compound; space group; system; theory; result
Sr2ZnGeN; P21/m; -; vdW-DF2; volume 25.2 Å³ per atom
trigonal Hf4TaSe8Te2; P3m1; -; DFT-LDA; density of states within about 0.4 eV of the Fermi level 0.299 states/eV per atom
Ta5CuAl4; P4/mmm; -; SevenNet-l3i5 (machine-learned potential); formation energy -0.21 eV per atom
Fe4Ni3Pt2; Imm2; -; r2SCAN meta-GGA; "density of states within about 0.2 eV of the Fermi level 0.722 states/eV per atom; spin polarisation near the Fermi level -61.52 %; largest spin moment on one atom 3.181 μB"
trigonal ZrSnPt3Se10; P3m1; -0.8% (0001) biaxial strain; vdW-DF3-opt1; density of states within about 0.4 eV of the Fermi level 0.181 states/eV per atom
rhombohedral PbHfS3; R3c; -2.4% (0001) biaxial strain; DFT-LDA; electron effective mass 0.36 electron masses
1T-niobium diselenide; -; -; PBEsol+DMFT; "largest lasting moment of a d shell in the paramagnet 0.140 μB; largest instantaneous moment of a d shell 1.707 μB; mass enhancement of the quasiparticles 1.117"
tetragonal LiZrCoPb; P4222; -; HSE12; "density of states within about 0.4 eV of the Fermi level 0.285 states/eV per atom; spin polarisation near the Fermi level 10.62 %; largest spin moment on one atom 1.905 μB"
SnMnS3; P21/m; -; DFT-LDA; "density of states within about 0.2 eV of the Fermi level 0.374 states/eV per atom; spin polarisation near the Fermi level -64.70 %; largest spin moment on one atom 2.524 μB"
rhombohedral Sc3Ti2N4; R-3m; -; DFT (PBEsol); lowest optical phonon at the zone centre (negative if imaginary) 97.01 cm⁻¹
rhombohedral Ti3Co3Al2; R32; in the unit cell of Mo3Co3Al2; DFT-LDA; calculated band gap 0.00 eV
cubic ZrAu7; Fm-3m; -; LAK; volume 19.6 Å³ per atom